Computed values

Task: estimate the DFT (PBEsol) result for the (11-20) surface of rhombohedral AgInSeTe (No. 160) (4.4 Å thick layer).
Answer: electron affinity χ 3.96 eV

Task: estimate the r2SCAN meta-GGA result for the (100) surface of tetragonal Li2MgO4Ti (No. 119) (6.0 Å thick layer).
Answer: electron affinity χ 3.49 eV

Task: estimate the r2SCAN meta-GGA result for a (010) film of YAlO3 (about 11 Å thick (on the ordered crystal's own axes), with Se for the outermost O).
Answer: electron affinity χ 4.33 eV

Task: estimate the HSE06 hybrid DFT result for the (001) surface of Cu2HfSSe2 (C2/m) (6.6 Å film).
Answer: electron affinity χ 3.48 eV

Q: What does r2SCAN meta-GGA give for a sheet of Ga2TeS?
A: The electron affinity χ is 4.07 eV.

Task: estimate the MS2 result for the (11-20) surface of trigonal BaSe3Ti (No. 156) (9.0 Å thick layer).
Answer: electron affinity χ 3.03 eV

Task: estimate the r2SCAN meta-GGA result for the (001) surface of Na2Cu2ZrS4 (C2/m) (19.5 Å film).
Answer: electron affinity χ 2.52 eV

Task: estimate the DFT (PBEsol) result for the (100) surface of CsHg2GaSe4 (I222) (13.3 Å film).
Answer: electron affinity χ 3.58 eV